Within r²SCAN, cobalt monoaluminide (CoAl) (Pm$\bar{3}$m) (fully relaxed (110)[001] shear deformation) (remark: run without spin, though a magnetic state lies lower at the highest stress) is found to have a d(Co–Al) of the most stretched bond at shear strain γ = 17.5% of 2.706 angstrom, a d(Co–Al) of the most stretched bond at shear strain γ = 21% of 2.768 angstrom, a d(Co–Al) of the most stretched bond at shear strain γ = 24.5% of 2.833 angstrom, a d(Co–Al) of the most stretched bond at shear strain γ = 28% of 2.897 angstrom, a d(Co–Al) of the most stretched bond at shear strain γ = 31.5% of 2.962 angstrom and a d(Co–Al) of the most stretched bond at shear strain γ = 35% of 3.026 angstrom.